Relaxed structures from a DFT study of HCOO adsorbed on Ir(111) precovered with 1.2 (EtCp) per nm²

They can include metastable forms and reference structures, such as a clean host or a free molecule. Learned potentials proposed many of the starting structures, and made any amorphous part.

A slab (C15H19Ir150O2), relaxed in rev-vdW-DF2 with the first 100 atoms held:
186
Lattice="13.643 0 0 -6.8215 11.8152 0 0 0 27.5" pbc="T T F"
Ir 1.364 0.788 6
Ir 4.093 0.788 6
Ir 6.821 0.788 6
Ir 9.55 0.788 6
Ir 12.279 0.788 6
Ir 0 3.151 6
Ir 2.729 3.151 6
Ir 5.457 3.151 6
Ir 8.186 3.151 6
Ir 10.914 3.151 6
Ir -1.364 5.514 6
Ir 1.364 5.514 6
Ir 4.093 5.514 6
Ir 6.822 5.514 6
Ir 9.55 5.514 6
Ir -2.729 7.877 6
Ir 0 7.877 6
Ir 2.729 7.877 6
Ir 5.457 7.877 6
Ir 8.186 7.877 6
Ir -4.093 10.24 6
Ir -1.364 10.24 6
Ir 1.364 10.24 6
Ir 4.093 10.24 6
Ir 6.822 10.24 6
Ir 0 0 8.228
Ir 2.729 0 8.228
Ir 5.457 0 8.228
Ir 8.186 0 8.228
Ir 10.914 0 8.228
Ir -1.364 2.363 8.228
Ir 1.364 2.363 8.228
Ir 4.093 2.363 8.228
Ir 6.822 2.363 8.228
Ir 9.55 2.363 8.228
Ir -2.729 4.726 8.228
Ir 0 4.726 8.228
Ir 2.729 4.726 8.228
Ir 5.457 4.726 8.228
Ir 8.186 4.726 8.228
Ir -4.093 7.089 8.228
Ir -1.364 7.089 8.228
Ir 1.364 7.089 8.228
Ir 4.093 7.089 8.228
Ir 6.821 7.089 8.228
Ir -5.457 9.452 8.228
Ir -2.729 9.452 8.228
Ir 0 9.452 8.228
Ir 2.729 9.452 8.228
Ir 5.457 9.452 8.228
Ir 0 1.575 10.456
Ir 2.729 1.575 10.456
Ir 5.457 1.575 10.456
Ir 8.186 1.575 10.456
Ir 10.914 1.575 10.456
Ir -1.364 3.938 10.456
Ir 1.364 3.938 10.456
Ir 4.093 3.938 10.456
Ir 6.822 3.938 10.456
Ir 9.55 3.938 10.456
Ir -2.729 6.301 10.456
Ir 0 6.301 10.456
Ir 2.729 6.301 10.456
Ir 5.457 6.301 10.456
Ir 8.186 6.301 10.456
Ir -4.093 8.665 10.456
Ir -1.364 8.665 10.456
Ir 1.364 8.665 10.456
Ir 4.093 8.665 10.456
Ir 6.821 8.665 10.456
Ir -5.457 11.027 10.456
Ir -2.729 11.027 10.456
Ir 0 11.027 10.456
Ir 2.729 11.027 10.456
Ir 5.457 11.027 10.456
Ir 1.364 0.788 12.684
Ir 4.093 0.788 12.684
Ir 6.821 0.788 12.684
Ir 9.55 0.788 12.684
Ir 12.279 0.788 12.684
Ir 0 3.151 12.684
Ir 2.729 3.151 12.684
Ir 5.457 3.151 12.684
Ir 8.186 3.151 12.684
Ir 10.914 3.151 12.684
Ir -1.364 5.514 12.684
Ir 1.364 5.514 12.684
Ir 4.093 5.514 12.684
Ir 6.822 5.514 12.684
Ir 9.55 5.514 12.684
Ir -2.729 7.877 12.684
Ir 0 7.877 12.684
Ir 2.729 7.877 12.684
Ir 5.457 7.877 12.684
Ir 8.186 7.877 12.684
Ir -4.093 10.24 12.684
Ir -1.364 10.24 12.684
Ir 1.364 10.24 12.684
Ir 4.093 10.24 12.684
Ir 6.822 10.24 12.684
Ir 2.734 0.002 14.917
Ir 4.082 2.349 14.904
Ir -1.358 2.352 14.89
Ir 1.379 2.372 14.938
Ir 6.816 2.357 14.899
Ir 9.554 2.355 14.884
Ir -2.725 4.726 14.883
Ir 0.004 4.727 14.918
Ir 2.719 4.715 14.914
Ir 5.454 4.727 14.891
Ir 8.187 4.728 14.885
Ir -4.089 7.098 14.89
Ir -1.344 7.084 14.927
Ir 1.363 7.094 14.925
Ir 4.095 7.114 14.912
Ir 6.823 7.098 14.886
Ir 5.444 9.449 14.908
Ir -5.453 9.466 14.903
Ir -2.724 9.475 14.919
Ir 0.008 9.454 14.902
Ir 2.733 9.454 14.914
Ir -6.816 11.81 14.905
Ir -1.376 11.806 14.912
Ir 1.377 11.81 14.916
Ir 4.082 11.8 14.909
Ir 2.77 6.282 17.045
Ir -0.047 1.586 17.056
Ir 5.494 1.601 17.055
Ir 8.189 1.606 17.07
Ir 10.908 1.604 17.071
Ir -1.413 3.92 17.061
Ir 6.826 3.943 17.08
Ir 9.544 3.944 17.075
Ir 1.358 3.955 17.136
Ir 4.121 3.955 17.067
Ir -2.748 6.288 17.069
Ir 5.485 6.292 17.069
Ir 8.193 6.294 17.075
Ir -4.098 8.622 17.061
Ir 6.837 8.646 17.069
Ir -1.361 8.664 17.07
Ir 1.364 8.66 17.141
Ir -0.013 11.039 17.053
Ir 5.482 11.043 17.052
Ir 2.731 1.591 17.234
Ir -0.02 6.301 17.15
Ir -5.472 11.004 17.153
Ir 4.121 8.642 17.315
Ir -2.711 10.999 17.321
Ir 2.72 11.062 17.26
C 2.016 0.994 19.244
C 1.866 8.95 19.191
C -4.96 11.325 19.195
C 4.182 0.06 19.338
C 3.41 1.332 19.297
O 1.217 4.114 19.266
O 0.092 6.103 19.27
C 3.263 8.4 19.342
C 4.189 9.505 19.333
C 2.02 10.435 19.26
C 3.415 10.777 19.307
C -3.565 10.77 19.351
H 2.99 6.277 19.542
H -1.422 8.829 19.453
H 1.225 1.653 19.607
H 5.505 6.6 19.556
H -3.949 8.675 19.63
H 1.227 11.079 19.644
H 3.802 2.259 19.719
H 3.809 11.697 19.74
H 5.179 0.022 19.78
C 0.631 5.096 19.814
H 1.088 8.489 19.813
H 5.186 9.461 19.774
H -5.734 10.883 19.838
C 3.457 7.112 20.109
C -3.386 9.49 20.133
C -1.959 9.039 20.403
C 4.887 6.735 20.465
H 0.594 5.073 20.92
H 4.909 5.784 21.017
H 2.859 7.212 21.036
H -1.95 8.107 20.987
H -1.382 9.801 20.951
H 5.372 7.504 21.085
H -3.907 9.649 21.099

A slab (C15H19Ir150O2), relaxed in rev-vdW-DF2 with the first 100 atoms held:
186
Lattice="13.643 0 0 -6.8215 11.8152 0 0 0 27.5" pbc="T T F"
Ir 1.364 0.788 6
Ir 4.093 0.788 6
Ir 6.821 0.788 6
Ir 9.55 0.788 6
Ir 12.279 0.788 6
Ir 0 3.151 6
Ir 2.729 3.151 6
Ir 5.457 3.151 6
Ir 8.186 3.151 6
Ir 10.914 3.151 6
Ir -1.364 5.514 6
Ir 1.364 5.514 6
Ir 4.093 5.514 6
Ir 6.822 5.514 6
Ir 9.55 5.514 6
Ir -2.729 7.877 6
Ir 0 7.877 6
Ir 2.729 7.877 6
Ir 5.457 7.877 6
Ir 8.186 7.877 6
Ir -4.093 10.24 6
Ir -1.364 10.24 6
Ir 1.364 10.24 6
Ir 4.093 10.24 6
Ir 6.822 10.24 6
Ir 0 0 8.228
Ir 2.729 0 8.228
Ir 5.457 0 8.228
Ir 8.186 0 8.228
Ir 10.914 0 8.228
Ir -1.364 2.363 8.228
Ir 1.364 2.363 8.228
Ir 4.093 2.363 8.228
Ir 6.822 2.363 8.228
Ir 9.55 2.363 8.228
Ir -2.729 4.726 8.228
Ir 0 4.726 8.228
Ir 2.729 4.726 8.228
Ir 5.457 4.726 8.228
Ir 8.186 4.726 8.228
Ir -4.093 7.089 8.228
Ir -1.364 7.089 8.228
Ir 1.364 7.089 8.228
Ir 4.093 7.089 8.228
Ir 6.821 7.089 8.228
Ir -5.457 9.452 8.228
Ir -2.729 9.452 8.228
Ir 0 9.452 8.228
Ir 2.729 9.452 8.228
Ir 5.457 9.452 8.228
Ir 0 1.575 10.456
Ir 2.729 1.575 10.456
Ir 5.457 1.575 10.456
Ir 8.186 1.575 10.456
Ir 10.914 1.575 10.456
Ir -1.364 3.938 10.456
Ir 1.364 3.938 10.456
Ir 4.093 3.938 10.456
Ir 6.822 3.938 10.456
Ir 9.55 3.938 10.456
Ir -2.729 6.301 10.456
Ir 0 6.301 10.456
Ir 2.729 6.301 10.456
Ir 5.457 6.301 10.456
Ir 8.186 6.301 10.456
Ir -4.093 8.665 10.456
Ir -1.364 8.665 10.456
Ir 1.364 8.665 10.456
Ir 4.093 8.665 10.456
Ir 6.821 8.665 10.456
Ir -5.457 11.027 10.456
Ir -2.729 11.027 10.456
Ir 0 11.027 10.456
Ir 2.729 11.027 10.456
Ir 5.457 11.027 10.456
Ir 1.364 0.788 12.684
Ir 4.093 0.788 12.684
Ir 6.821 0.788 12.684
Ir 9.55 0.788 12.684
Ir 12.279 0.788 12.684
Ir 0 3.151 12.684
Ir 2.729 3.151 12.684
Ir 5.457 3.151 12.684
Ir 8.186 3.151 12.684
Ir 10.914 3.151 12.684
Ir -1.364 5.514 12.684
Ir 1.364 5.514 12.684
Ir 4.093 5.514 12.684
Ir 6.822 5.514 12.684
Ir 9.55 5.514 12.684
Ir -2.729 7.877 12.684
Ir 0 7.877 12.684
Ir 2.729 7.877 12.684
Ir 5.457 7.877 12.684
Ir 8.186 7.877 12.684
Ir -4.093 10.24 12.684
Ir -1.364 10.24 12.684
Ir 1.364 10.24 12.684
Ir 4.093 10.24 12.684
Ir 6.822 10.24 12.684
Ir 0.009 0.004 14.897
Ir 2.732 0.003 14.916
Ir 8.188 0.012 14.906
Ir 10.919 0.027 14.922
Ir 1.377 2.372 14.941
Ir 4.083 2.352 14.911
Ir 6.828 2.358 14.911
Ir 9.556 2.364 14.918
Ir 12.27 2.351 14.902
Ir -0.005 4.72 14.919
Ir 2.719 4.712 14.91
Ir 5.46 4.72 14.893
Ir 8.205 4.721 14.909
Ir 10.906 4.715 14.894
Ir -4.089 7.09 14.888
Ir -1.352 7.079 14.925
Ir 1.354 7.081 14.908
Ir 4.096 7.089 14.881
Ir 6.827 7.091 14.891
Ir -5.45 9.466 14.902
Ir -2.728 9.476 14.919
Ir -0.001 9.457 14.891
Ir 2.73 9.458 14.893
Ir 5.463 9.46 14.891
Ir -1.376 11.813 14.909
Ir -0.025 1.571 17.05
Ir -1.373 3.937 17.034
Ir 5.482 1.592 17.054
Ir 1.366 3.964 17.134
Ir 4.114 3.97 17.069
Ir 6.788 3.963 17.055
Ir -2.744 6.32 17.065
Ir -0.005 6.317 17.147
Ir 2.766 6.327 17.059
Ir 5.457 6.311 17.078
Ir 8.179 6.323 17.073
Ir -4.097 8.629 17.057
Ir -1.348 8.669 17.072
Ir 1.378 8.674 17.075
Ir 4.098 8.658 17.073
Ir 6.811 8.655 17.08
Ir 0.012 11.009 17.073
Ir 2.724 10.987 17.062
Ir 5.465 11.008 17.07
Ir 2.731 1.592 17.242
Ir 8.169 1.554 17.159
Ir -5.472 11.002 17.151
Ir 10.927 1.541 17.32
Ir 9.534 3.971 17.253
Ir -2.71 10.996 17.321
C 2.019 0.994 19.246
C 8.691 1.885 19.198
C -4.966 11.325 19.194
C 4.181 0.046 19.339
C 3.417 1.323 19.299
C 10.084 1.323 19.349
C 11.018 2.423 19.333
C 8.855 3.37 19.256
C 10.254 3.7 19.302
O 1.242 4.129 19.262
O 0.105 6.113 19.269
C -3.574 10.763 19.35
H -1.43 8.81 19.474
H 5.411 11.216 19.489
H 1.237 1.659 19.617
H 8.067 4.019 19.641
H -3.969 8.669 19.617
H 2.884 11.042 19.635
H 3.812 2.247 19.725
H 10.657 4.621 19.727
H 7.92 1.447 19.847
H 12.015 2.375 19.775
C 0.676 5.123 19.811
H -5.742 10.883 19.833
H -1.644 11.811 19.782
C 10.257 0.047 20.141
C -3.405 9.479 20.128
C -1.983 9.022 20.412
C 4.862 11.422 20.431
H 0.684 5.124 20.918
H 12.247 0.373 20.986
H -1.983 8.092 20.999
H -1.407 9.78 20.965
H 4.868 10.494 21.02
H 9.724 0.211 21.099
H -3.937 9.637 21.088

A slab (C15H19Ir150O2), relaxed in rev-vdW-DF2 with the first 100 atoms held:
186
Lattice="13.643 0 0 -6.8215 11.8152 0 0 0 27.5" pbc="T T F"
Ir 1.364 0.788 6
Ir 4.093 0.788 6
Ir 6.821 0.788 6
Ir 9.55 0.788 6
Ir 12.279 0.788 6
Ir 0 3.151 6
Ir 2.729 3.151 6
Ir 5.457 3.151 6
Ir 8.186 3.151 6
Ir 10.914 3.151 6
Ir -1.364 5.514 6
Ir 1.364 5.514 6
Ir 4.093 5.514 6
Ir 6.822 5.514 6
Ir 9.55 5.514 6
Ir -2.729 7.877 6
Ir 0 7.877 6
Ir 2.729 7.877 6
Ir 5.457 7.877 6
Ir 8.186 7.877 6
Ir -4.093 10.24 6
Ir -1.364 10.24 6
Ir 1.364 10.24 6
Ir 4.093 10.24 6
Ir 6.822 10.24 6
Ir 0 0 8.228
Ir 2.729 0 8.228
Ir 5.457 0 8.228
Ir 8.186 0 8.228
Ir 10.914 0 8.228
Ir -1.364 2.363 8.228
Ir 1.364 2.363 8.228
Ir 4.093 2.363 8.228
Ir 6.822 2.363 8.228
Ir 9.55 2.363 8.228
Ir -2.729 4.726 8.228
Ir 0 4.726 8.228
Ir 2.729 4.726 8.228
Ir 5.457 4.726 8.228
Ir 8.186 4.726 8.228
Ir -4.093 7.089 8.228
Ir -1.364 7.089 8.228
Ir 1.364 7.089 8.228
Ir 4.093 7.089 8.228
Ir 6.821 7.089 8.228
Ir -5.457 9.452 8.228
Ir -2.729 9.452 8.228
Ir 0 9.452 8.228
Ir 2.729 9.452 8.228
Ir 5.457 9.452 8.228
Ir 0 1.575 10.456
Ir 2.729 1.575 10.456
Ir 5.457 1.575 10.456
Ir 8.186 1.575 10.456
Ir 10.914 1.575 10.456
Ir -1.364 3.938 10.456
Ir 1.364 3.938 10.456
Ir 4.093 3.938 10.456
Ir 6.822 3.938 10.456
Ir 9.55 3.938 10.456
Ir -2.729 6.301 10.456
Ir 0 6.301 10.456
Ir 2.729 6.301 10.456
Ir 5.457 6.301 10.456
Ir 8.186 6.301 10.456
Ir -4.093 8.665 10.456
Ir -1.364 8.665 10.456
Ir 1.364 8.665 10.456
Ir 4.093 8.665 10.456
Ir 6.821 8.665 10.456
Ir -5.457 11.027 10.456
Ir -2.729 11.027 10.456
Ir 0 11.027 10.456
Ir 2.729 11.027 10.456
Ir 5.457 11.027 10.456
Ir 1.364 0.788 12.684
Ir 4.093 0.788 12.684
Ir 6.821 0.788 12.684
Ir 9.55 0.788 12.684
Ir 12.279 0.788 12.684
Ir 0 3.151 12.684
Ir 2.729 3.151 12.684
Ir 5.457 3.151 12.684
Ir 8.186 3.151 12.684
Ir 10.914 3.151 12.684
Ir -1.364 5.514 12.684
Ir 1.364 5.514 12.684
Ir 4.093 5.514 12.684
Ir 6.822 5.514 12.684
Ir 9.55 5.514 12.684
Ir -2.729 7.877 12.684
Ir 0 7.877 12.684
Ir 2.729 7.877 12.684
Ir 5.457 7.877 12.684
Ir 8.186 7.877 12.684
Ir -4.093 10.24 12.684
Ir -1.364 10.24 12.684
Ir 1.364 10.24 12.684
Ir 4.093 10.24 12.684
Ir 6.822 10.24 12.684
Ir 2.734 -0.001 14.918
Ir 4.081 2.348 14.904
Ir -1.357 2.352 14.886
Ir 1.379 2.369 14.937
Ir 6.815 2.356 14.899
Ir 9.553 2.356 14.883
Ir -2.726 4.726 14.881
Ir 0.004 4.726 14.918
Ir 2.719 4.718 14.918
Ir 5.452 4.726 14.89
Ir 8.185 4.727 14.886
Ir -4.09 7.097 14.888
Ir -1.343 7.084 14.928
Ir 1.36 7.105 14.941
Ir 4.088 7.114 14.908
Ir 6.821 7.097 14.887
Ir 0.01 9.444 14.915
Ir 2.729 9.45 14.913
Ir 5.445 9.444 14.916
Ir -5.453 9.465 14.903
Ir -2.724 9.474 14.921
Ir -6.813 11.811 14.901
Ir -1.376 11.805 14.913
Ir 1.365 11.808 14.903
Ir 4.092 11.803 14.901
Ir 2.766 6.284 17.047
Ir -0.047 1.585 17.055
Ir 5.497 1.596 17.056
Ir 8.188 1.596 17.068
Ir 10.911 1.593 17.073
Ir -1.416 3.915 17.056
Ir 6.824 3.943 17.079
Ir 9.542 3.94 17.072
Ir 1.364 3.95 17.131
Ir 4.121 3.959 17.067
Ir -2.753 6.284 17.069
Ir 5.48 6.288 17.063
Ir 8.189 6.29 17.074
Ir -4.099 8.618 17.062
Ir 6.835 8.645 17.072
Ir -1.37 8.655 17.074
Ir -5.471 11.005 17.15
Ir -0.014 11.04 17.053
Ir 5.484 11.045 17.056
Ir 2.736 11.071 17.122
Ir 2.733 1.587 17.234
Ir -0.03 6.289 17.151
Ir 1.363 8.668 17.271
Ir 4.134 8.66 17.315
Ir -2.716 10.995 17.327
C 2.01 0.992 19.243
C 2.76 10.576 19.176
C -4.974 11.325 19.194
C 4.17 0.045 19.345
C 3.406 1.322 19.3
O 1.227 4.074 19.258
O -0.018 5.987 19.274
C 2.003 8.316 19.328
C 1.572 9.682 19.259
C 3.935 9.661 19.284
C 3.501 8.292 19.401
C -3.585 10.761 19.355
H -1.469 8.786 19.475
H 1.222 1.655 19.604
H -3.996 8.67 19.621
H 0.613 10.034 19.642
H 3.801 2.247 19.722
H 6.249 7.578 19.698
H 4.891 10.019 19.671
H 5.165 0.003 19.791
C 0.569 5.002 19.812
H 4.056 6.247 19.777
H 1.407 7.531 19.79
H -5.754 10.886 19.832
H 2.764 11.491 19.78
C -3.428 9.476 20.133
C 4.168 7.235 20.258
C -2.012 9.004 20.419
C 5.631 7.488 20.606
H 0.504 4.951 20.916
H -2.022 8.071 21
H -1.434 9.756 20.979
H -3.959 9.638 21.093
H 6.033 6.653 21.197
H 3.578 7.186 21.195
H 5.751 8.41 21.197

A slab (C15H19Ir150O2), relaxed in rev-vdW-DF2 with the first 100 atoms held:
186
Lattice="13.643 0 0 -6.8215 11.8152 0 0 0 27.5" pbc="T T F"
Ir 1.364 0.788 6
Ir 4.093 0.788 6
Ir 6.821 0.788 6
Ir 9.55 0.788 6
Ir 12.279 0.788 6
Ir 0 3.151 6
Ir 2.729 3.151 6
Ir 5.457 3.151 6
Ir 8.186 3.151 6
Ir 10.914 3.151 6
Ir -1.364 5.514 6
Ir 1.364 5.514 6
Ir 4.093 5.514 6
Ir 6.822 5.514 6
Ir 9.55 5.514 6
Ir -2.729 7.877 6
Ir 0 7.877 6
Ir 2.729 7.877 6
Ir 5.457 7.877 6
Ir 8.186 7.877 6
Ir -4.093 10.24 6
Ir -1.364 10.24 6
Ir 1.364 10.24 6
Ir 4.093 10.24 6
Ir 6.822 10.24 6
Ir 0 0 8.228
Ir 2.729 0 8.228
Ir 5.457 0 8.228
Ir 8.186 0 8.228
Ir 10.914 0 8.228
Ir -1.364 2.363 8.228
Ir 1.364 2.363 8.228
Ir 4.093 2.363 8.228
Ir 6.822 2.363 8.228
Ir 9.55 2.363 8.228
Ir -2.729 4.726 8.228
Ir 0 4.726 8.228
Ir 2.729 4.726 8.228
Ir 5.457 4.726 8.228
Ir 8.186 4.726 8.228
Ir -4.093 7.089 8.228
Ir -1.364 7.089 8.228
Ir 1.364 7.089 8.228
Ir 4.093 7.089 8.228
Ir 6.821 7.089 8.228
Ir -5.457 9.452 8.228
Ir -2.729 9.452 8.228
Ir 0 9.452 8.228
Ir 2.729 9.452 8.228
Ir 5.457 9.452 8.228
Ir 0 1.575 10.456
Ir 2.729 1.575 10.456
Ir 5.457 1.575 10.456
Ir 8.186 1.575 10.456
Ir 10.914 1.575 10.456
Ir -1.364 3.938 10.456
Ir 1.364 3.938 10.456
Ir 4.093 3.938 10.456
Ir 6.822 3.938 10.456
Ir 9.55 3.938 10.456
Ir -2.729 6.301 10.456
Ir 0 6.301 10.456
Ir 2.729 6.301 10.456
Ir 5.457 6.301 10.456
Ir 8.186 6.301 10.456
Ir -4.093 8.665 10.456
Ir -1.364 8.665 10.456
Ir 1.364 8.665 10.456
Ir 4.093 8.665 10.456
Ir 6.821 8.665 10.456
Ir -5.457 11.027 10.456
Ir -2.729 11.027 10.456
Ir 0 11.027 10.456
Ir 2.729 11.027 10.456
Ir 5.457 11.027 10.456
Ir 1.364 0.788 12.684
Ir 4.093 0.788 12.684
Ir 6.821 0.788 12.684
Ir 9.55 0.788 12.684
Ir 12.279 0.788 12.684
Ir 0 3.151 12.684
Ir 2.729 3.151 12.684
Ir 5.457 3.151 12.684
Ir 8.186 3.151 12.684
Ir 10.914 3.151 12.684
Ir -1.364 5.514 12.684
Ir 1.364 5.514 12.684
Ir 4.093 5.514 12.684
Ir 6.822 5.514 12.684
Ir 9.55 5.514 12.684
Ir -2.729 7.877 12.684
Ir 0 7.877 12.684
Ir 2.729 7.877 12.684
Ir 5.457 7.877 12.684
Ir 8.186 7.877 12.684
Ir -4.093 10.24 12.684
Ir -1.364 10.24 12.684
Ir 1.364 10.24 12.684
Ir 4.093 10.24 12.684
Ir 6.822 10.24 12.684
Ir 5.459 0.009 14.906
Ir 8.188 0.024 14.914
Ir 10.917 0 14.889
Ir -1.364 2.372 14.913
Ir 1.37 2.367 14.911
Ir 4.101 2.358 14.907
Ir 6.825 2.365 14.917
Ir 9.536 2.356 14.904
Ir -2.721 4.717 14.93
Ir 0.001 4.723 14.913
Ir 2.718 4.712 14.927
Ir 5.474 4.721 14.914
Ir 8.176 4.722 14.91
Ir -4.097 7.101 14.901
Ir -1.37 7.092 14.88
Ir 1.369 7.088 14.881
Ir 4.101 7.085 14.885
Ir 6.829 7.096 14.904
Ir -2.749 9.439 14.921
Ir 5.473 9.437 14.913
Ir 8.187 9.445 14.919
Ir -0.005 9.458 14.894
Ir 2.73 9.455 14.893
Ir -6.813 11.806 14.895
Ir -4.094 11.806 14.901
Ir 9.571 3.952 17.05
Ir 8.195 6.293 17.047
Ir -0.006 1.544 17.059
Ir 2.731 1.57 17.075
Ir 10.921 1.551 17.069
Ir -1.37 3.942 17.143
Ir 1.368 3.941 17.142
Ir 4.07 3.955 17.058
Ir -2.712 6.307 17.066
Ir 0.007 6.343 17.058
Ir 2.726 6.32 17.073
Ir 5.426 6.311 17.067
Ir -1.346 8.65 17.074
Ir 1.366 8.658 17.08
Ir 4.067 8.653 17.076
Ir -2.708 11.039 17.059
Ir 0.007 10.992 17.055
Ir 2.741 11.016 17.07
Ir 5.429 11.042 17.052
Ir 5.442 1.558 17.159
Ir -5.449 11.051 17.154
Ir 8.202 1.546 17.316
Ir 6.811 3.967 17.258
Ir -4.057 8.666 17.323
Ir 6.789 8.659 17.255
C 5.956 1.882 19.2
C -5.471 10.445 19.196
C 8.285 2.409 19.337
C 6.125 3.367 19.259
C 7.526 3.689 19.305
O -1.147 3.924 19.259
O 1.141 3.926 19.255
C 7.379 8.186 19.306
C 8.867 8.16 19.339
C 6.967 9.562 19.255
C 7.346 1.315 19.351
C -4.29 9.518 19.353
H 2.696 11.234 19.524
H 5.337 4.015 19.647
H -1.55 8.585 19.554
H 6.011 9.923 19.638
H -2.647 10.874 19.616
H 0.163 11.027 19.588
H 7.936 4.602 19.737
H 6.78 7.383 19.737
H 5.18 1.449 19.847
H 9.285 2.359 19.772
C -0.001 3.926 19.8
H 9.409 7.321 19.777
H -5.477 11.339 19.834
C 7.512 0.029 20.125
C -3.098 10.007 20.144
C 2.111 11.411 20.449
C -2.025 8.981 20.474
H 0.001 3.924 20.906
H 9.47 0.355 21.039
H -2.433 8.124 21.03
H 2.108 10.469 21.015
H 6.948 0.168 21.07
H -1.23 9.435 21.084
H -3.511 10.421 21.086
